Q: What does r²SCAN give for PdCd3N (Pm-3m, no. 221)?
A: The N(E) within ~0.2 eV of EF is 0.397 states/eV per atom.

Task: estimate the optB88-vdW result for CdPtAgGa (F-43m) (on the lattice of InPtAgGa).
Answer: N(E) within ~0.2 eV of EF 0.373 states/eV per atom and ⟨vF⟩ 9.033 10⁵ m/s

Q: What does LDA give for NiTa2 (Fm-3m)?
A: The N(E) within ~0.2 eV of EF is 1.221 states/eV per atom and the ⟨vF⟩ is 3.225 10⁵ m/s.

Task: estimate the GGA-PBEsol result for MoNbTaP3 (P3m1, no. 156).
Answer: N(E) within ~0.2 eV of EF 0.378 states/eV per atom, direction-averaged ωp 3.478 eV, in-plane Drude plasma frequency 3.523 eV, Drude plasma frequency for light polarized along c 3.386 eV, (ρλ)_avg over directions 18.05 10⁻¹⁶ Ω m² and in-plane ρλ product 16.53 10⁻¹⁶ Ω m²